Simulation summary

When the reaction O-[C3H9Si]* + Si2Cl6 → O-Si(SiCl3)Cl2* + [C3H9Si]Cl at a full inhibitor layer of (dimethylamino)trimethylsilane (bound by SiMe3(NMe2) + H* → SiC3H9* + C2H7N; 2.8 per nm²) on a-SiO2 slab with 4.1 surface OH per nm² (lateral cell area 1.45 nm², under 10 Pa of gas) is calculated with transition-state theory on HSE06-D3(BJ)//r2SCAN+rVV10 (remark: not checked against measurements; an unconfirmed saddle; one patch of a glass that a learned potential made; the slab has a lower form; with estimated vibrations), the log10 of the net rate per site in s⁻¹, ignoring competing reactions (250 °C) is -17.5, the log10 of the net rate per site in s⁻¹, ignoring competing reactions (400 °C) is -14.0 and the log10 of the net rate per site in s⁻¹, ignoring competing reactions (550 °C) is -11.7.
We ran scalar-relativistic ωB97M-V on an isolated system of one neutral cadmium atom and one neutral tellurium atom (lowest-energy state found, with respect to the isolated atoms) (remark: not checked against measurements) and found that its interaction energy (0.8 Å apart) is 707.4 eV, its interaction energy (0.9 Å apart) is 452.8 eV, its interaction energy (1 Å apart) is 288.0 eV, its interaction energy (1.1 Å apart) is 182.7 eV, its interaction energy (1.2 Å apart) is 116.6 eV and its interaction energy (1.3 Å apart) is 75.07 eV.
When the reaction CN* → C* + N* on Si-terminated C54-TiSi2(111) is calculated with harmonic transition-state theory on rev-vdW-DF2 (remark: this method missed its lab check on barriers; the surface itself rearranges), the log10 of the forward rate constant in s⁻¹ (200 °C) is 2.5, the log10 of the forward rate constant in s⁻¹ (300 °C) is 4.4, the log10 of the forward rate constant in s⁻¹ (400 °C) is 5.7 and the log10 of the backward rate constant in s⁻¹ (300 °C, per site at unit coverages) is -6.4.
We ran PBEsol on r2SCAN geometries on gold diffusing by the vacancy mechanism in AlNi in Pm-3m, #221 (Al-site substitutional–vacancy pair, vacancy also on the Al site) (remark: not checked against measurements) and found that its solute-vacancy binding energy (positive if they attract) is 0.31 eV.
When C2H6/hydroxylated α-Al2O3(0001), bridging OH density 15.3 nm⁻² (associative (non-dissociative) adsorption at 0.73 nm⁻²) is calculated with r2SCAN+rVV10 (remark: not checked against measurements), the adsorption energy (negative if bound) is -0.27 eV.
When a supported W_2 cluster on bare TiN(100) (lowest-energy isomer identified, without surface reaction) is calculated with RPBE (remark: the same calculation in r2SCAN+rVV10 missed its lab check), the binding energy per atom against isolated adatoms (positive if bound) is 1.42 eV, the energy to detach one atom as an isolated adatom is 2.84 eV, the energy per atom relative to the bulk metal is 3.46 eV and the binding energy per atom against free atoms (positive if bound) is 4.20 eV.
We ran r2SCAN+rVV10 on In,Nb-codoped polar orthorhombic HfO2 (Pca2₁) with 12.5% In and 12.5% Nb on the cation sites (stress-free boundary conditions, one quasirandom Hf24In4Nb4O64 simulation cell, whole-cell polarization switching that swaps polar and spacer layers) and found that its mean travel of the anions relative to the cations is 0.569 Å and its effective charge of an anion over its travel is -1.95 e.
We ran DFT (r2SCAN) on Ge (Fd-3m) with B on 1.85% of the Ge sites (8.1×10²⁰ cm⁻³) (periodic array of neutral dopants, at the undoped r2SCAN lattice, no spin-orbit coupling, conduction band edge taken at L) (remark: the same calculation in HSE06 missed its lab check) and found that its rise of the absorption edge is 0.639 eV, its optical effective mass of the holes is 0.297 m_e and its unscreened plasma energy is 1.94 eV.
When Mo in Im-3m, #229 is calculated with DFT (r2SCAN) (remark: not checked against measurements), the bulk ballistic conductance per area at 300 K (along [111]) is 1.20 ×10¹⁵ S/m².
When the aqueous cleavage of the Si-C bond of Si(OH)F2-CH3 (a cluster model of a low-k organosilicate) by acid hydrolysis with H3O⁺ (3 further explicit waters, etchant at 1 mol/L, associative path) is calculated with ωB97M-V/C-PCM//B3LYP-D4 (remark: this method missed its lab check; probably too high, as the hydronium must stay beside the bond), the Gibbs energy of the reactant complex relative to the separated reactants (25 °C) is 37.2 kJ/mol, the Gibbs energy of the intermediate relative to the separated reactants (adduct, 25 °C) is 72.3 kJ/mol, the Gibbs energy of the second transition state relative to the separated reactants (Si-C breaks and 3 H transfers, 25 °C) is 197.3 kJ/mol and the Gibbs energy of the product complex relative to the separated reactants (25 °C) is -30.8 kJ/mol.
We ran DFT-LDA on La/Sc co-doped SrTiO3 perovskite (4 La replacing Sr and 4 Sc replacing Ti per 8 f.u.) (one quasirandom arrangement, vanishing stress tensor, sp. gr. P1, pseudocubic directions labeled so that a ≤ b ≤ c) (remark: not checked against measurements; omits the quantum motion that keeps real SrTiO3 non-polar; includes local shifts around the defects) and found that its mean polar displacement of Ti along a is 0.037 Å, its mean polar displacement of Ti along b is 0.027 Å and its mean polar displacement of Ti along c is 0.053 Å.
We ran LAK on Zn3Y in Pnma, #62 (relaxed using the r2SCAN functional, b the shortest axis and c the longest) and found that its mean Fermi velocity is 5.23 ×10⁵ m/s.
We ran DD-r2SCAN on zirconium-site ruthenium (Ru_Zr) in baddeleyite (ZrO2) (N↑ − N↓ equivalent to 2 μB at q = 0 and 1 μB at q = -1) (remark: such barriers missed their lab check, and real ones can be far lower) and found that its Marcus capture barrier (electron capture at charge 0) is 1.13 eV.
We ran r2SCAN+rVV10 on the ligand transfer F* + SiHCl(CH3)2 → Cl* + SiHF(CH3)2, which hands Cl to a top Ga atom (originally bonded to 3 F and 2 O) on (010) surface of fluorinated β-Ga2O3, 11.6 F atoms/nm² (1.37 nm² slab cell) (remark: the ligand ends on another atom; the surface is metastable, as it has a lower form) and found that its zero-point correction to the reaction energy (from the separated reactants to the separated products) is 0.00 eV.
We ran r2SCAN+rVV10 on a shorted KNbO3 FeCAP (P4mm phase, (001) orientation) with SrO-terminated SrMoO3(001) on both sides (17 cation planes thick, ending in NbO2, cubic perovskite SrMoO3 strained to fit the film, abrupt single-domain model, planes counted from the interface that the polarization points away from) (remark: not checked against measurements) and found that its mean cation Bader charge in cation plane 1 is 2.76 e, its mean cation Bader charge in cation plane 2 is 0.83 e, its mean cation Bader charge in cation plane 3 is 2.84 e, its mean cation Bader charge in cation plane 4 is 0.83 e, its mean cation Bader charge in cation plane 5 is 2.84 e and its mean cation Bader charge in cation plane 6 is 0.83 e.
We ran rev-vdW-DF2 with HSE06 band edges on Y on Ta's site in ferroelectric LiTaO3 in R3c (with the pure elements as reservoirs) (remark: not checked against measurements) and found that its formation energy with Fermi level in mid gap is 1.43 eV and its most stable charge with Fermi level in mid gap is -2 e.
When a Ga atom (neighbours O at 1.86, 1.89 and 1.90 Å; H at 1.60 Å; nearest metal Ga at 2.99 Å; 1.6 Å from the defect) at interstitial H (charge -1; as H on metal; nearest metals Ga at 1.6 Å, Ga at 2.1 Å, Zn at 2.9 Å, Ga at 3.2 Å and Ga at 3.2 Å) in amorphous In-Ga-Zn oxide (In:Ga:Zn = 2:1:2) is calculated with HSE06 ΔSCF on r2SCAN geometries (remark: not checked against measurements; a learned potential made the glass; usually not the lowest form at this charge; without the cell's charged background, about 0.2 eV higher per unit of positive charge), the core-level Ga 2p binding-energy shift (relative to its element's mean in the defect-free film) is -0.05 eV.
When an O atom (bonded to 2 Ga and 1 Zn; 2.28 Å from the defect) at an O vacancy (charge +2; the missing O was bonded to 2 Ga and 2 Zn; nearest metals Ga at 2.1 Å, Zn at 2.4 Å, Zn at 2.8 Å, Ga at 3.0 Å and Zn at 3.4 Å) in amorphous gallium zinc oxide with an atomic Ga:Zn ratio of 1:2 is calculated with HSE06 on r2SCAN geometries (remark: such values missed their lab check; a learned potential made the glass; includes a lasting rearrangement of the glass), the quadrupole coupling C_Q of ¹⁷O is 5.82 MHz.
When a Ga atom (neighbours O at 1.80, 1.86 and 1.87 Å; H at 1.62 Å; nearest metal In at 3.01 Å; 1.62 Å from the defect) at an O vacancy holding one H (charge +1; as H on metal; the missing O was bonded to 1 In and 2 Ga; nearest metals Ga at 1.7 Å, In at 2.2 Å, Ga at 2.4 Å, Ga at 2.7 Å and Ga at 3.5 Å) in amorphous In-Ga oxide (In:Ga = 3:1) is calculated with LAK ΔSCF on r2SCAN geometries (remark: not checked against measurements; a learned potential made the glass; without the cell's charged background, about 0.2 eV higher per unit of positive charge), the core-level Ga 2p binding-energy shift (relative to its element's mean in the defect-free film) is 0.05 eV.
We ran r2SCAN+rVV10 on an unsupported 8-cation-layer Hf0.5Zr0.5O2 (011) slab cleaved from the monoclinic P21/c phase (layered Hf/Zr ordering, 2 adsorbed H2O per face, 38 Å² surface cell) (remark: not checked against measurements; sensitive to the arrangement of H; the k-mesh can miss a band edge) and found that its ionisation energy (face with the higher vacuum level) is 6.86 eV, its ionisation energy (face with the lower vacuum level) is 6.74 eV, its electron affinity (face with the higher vacuum level) is 2.47 eV, its electron affinity (face with the lower vacuum level) is 2.34 eV and its computed band gap (counting any surface states) is 4.4 eV.
When a C atom (bonded to O and Ru; one of 3 alike) of intact adsorbed tricarbonyl(2,3-dimethylbutadiene)ruthenium on hydroxyl-covered monoclinic HfO2(-111) with OH densities of 2.3 nm⁻² (terminal) and 2.3 nm⁻² (bridging) (adsorbate coverage of 0.76 per nm²) is calculated with PBEsol ΔSCF on r2SCAN+rVV10 geometries (remark: its lab check passed, but had no case like this; less sure, as electrons probably drifted into a level that the hole pulls down), the core-level C 1s binding energy (from the vacuum level of the adsorbate-free surface, calibrated to one measured line) is 292.89 eV.
When an isolated system of one neutral niobium atom and one neutral tellurium atom (lowest-energy state found, with respect to the isolated atoms) is calculated with scalar-relativistic PBE0 (remark: not checked against measurements), the interaction energy (0.35 Å apart) is 8353.3 eV, the interaction energy (0.4 Å apart) is 5729.5 eV, the interaction energy (0.45 Å apart) is 4106.9 eV, the interaction energy (0.5 Å apart) is 3052.8 eV, the interaction energy (0.6 Å apart) is 1761.7 eV and the interaction energy (0.7 Å apart) is 1026.6 eV.
We ran r2SCAN+rVV10 on polar orthorhombic (Pca21) Hf0.5Zr0.5O2 with Ce on 12.5% of the cation sites ((001) film at +2% biaxial strain, one quasi-random Hf14Zr14Ce4O64 cell, single domain, axis 1 the long one and 3 along the polarization as counted from fluorite) (remark: not checked against measurements) and found that its piezoelectric constant d33,f of a clamped film (along its normal) is -7.02 pm/V.
We ran LAK on r2SCAN geometries on a Ga atom (bonded to 6 O; 3.99 Å from the defect) at an O vacancy (charge 0; the missing O was bonded to 1 In, 1 Ga and 1 Zn; nearest metals In at 1.4 Å, Ga at 1.6 Å, Zn at 2.3 Å, Zn at 2.8 Å and Zn at 3.0 Å) in amorphous-phase InGaZnO4 (remark: such values missed their lab check; a learned potential made the glass) and found that its quadrupole coupling C_Q of ⁷¹Ga is 11.0 MHz.